{"compound": "monoclinic HfO2(-111) with hydroxyl coverages of 2.3 OH/nm² (terminal) and 2.3 OH/nm² (bridging)", "system": "reaction O-H* + HfCl4 → O-HfCl3* + HCl (first ligand exchange), 1.31 nm² surface cell", "method": "rev-vdW-DF2//r2SCAN+rVV10", "remark": "r2SCAN+rVV10 missed its lab check on barriers; other bonds change too", "activation barrier relative to the adsorbed state [eV]": 1.01}